First-principles data

[RPBE//rev-vdW-DF2] the reaction RuOF* → RuO* + F* on Ru(0001) precovered with 23.6 B per nm², 1.02 nm² cell (remark: a pose with a barely broken bond is lower; an adsorbed state may be short-lived; the layer has a lower arrangement that the search missed; the surface itself rearranges; the search may have missed a lower arrangement of the layer; only an estimate, as no saddle converged): activation barrier from the adsorbed reactant = 0.06 eV
[rev-vdW-DF2] C2H2(ads) → CHC(ads) + H(ads) on the Mo(111) surface (remark: this method missed its lab check): activation barrier from the adsorbed reactant = 0.51 eV, energy of the transition state relative to the gas-phase reactant = -2.98 eV